[DFT (PBEsol)] cubic CsSnBr₃ in Pm-3m, (110) in-plane biaxial strain of +1%, no out-of-plane cell relaxation: calculated smallest direct gap = 0.319 eV
[hybrid DFT (HSE06)] As2 S3 in C2/m: calculated smallest direct gap = 1.578 eV; vs expt.: As2 S3 (phase not stated): smallest direct gap = 2.9 eV (single crystal, 10 K, strong direct-transition edge, optical absorption)